We ran DFT (r2SCAN) on Hf6CoGe2 (P-62m) and found that its modulus of the germanium nuclear quadrupole coupling e²Qq/h is 26.8 MHz and its highest zero-field quadrupole resonance frequency of the Ge nuclei is 4.46 MHz. We ran DFT (r2SCAN) on Ni7Sn (P-6m2) and found that its μ_0M_s is 0.46 T and its spin polarization of the density of states at the Fermi level is -70 %. When Ag2Cu(SeO3)2 (C2/m, monoclinic) is calculated with r²SCAN+U+rVV10, the electric field gradient Vzz at Se is -34.7 ×10²¹ V/m² and the EFG asymmetry parameter η at the Se site is 0.11. We ran DFT (r2SCAN) on La8AuAl2 (C2/m, monoclinic) and found that its shear modulus G is 14.7 GPa, its modulus of elasticity in tension is 39.1 GPa, its Poisson's ratio σ is 0.33, its density is 6.49 g/cm^3, its K is 36.6 GPa and its universal anisotropy index A^U is 0.97. We ran r²SCAN+U+rVV10 on RbCo2CrCl8 (R-3, rhombohedral) and found that its μ_0M_s is 0.12 T. When Ta3Nb4Zn (P4/mmm, tetragonal) is calculated with DFT (r2SCAN), the 5d orbital population per Ta atom (occupied states) is 4.0, the band center ε_5d − EF of occupied Ta states is -1.67 eV, the 4d orbital population per Nb atom (occupied states) is 4.4, the band center ε_4d − EF of occupied Nb states is -1.75 eV, the 3d orbital population per Zn atom (occupied states) is 9.9 and the band center ε_3d − EF of occupied Zn states is -7.17 eV. We ran r²SCAN+U+rVV10 on Co2PuBr8 (C2/m, monoclinic) and found that its b-axis hole effective mass is 0.89 m₀, its hole effective mass mh* at 2° from the (100) normal is 5.9 m₀ and its hole effective mass at 2° from the c axis is 39 m₀. We ran DFT (r2SCAN) on Mn4Co3Rh (I4/mmm, tetragonal) and found that its average Bader volume per Mn atom is 10.5 Å³, its average Bader volume per Co atom is 12.6 Å³ and its average Bader volume per Rh atom is 16.9 Å³.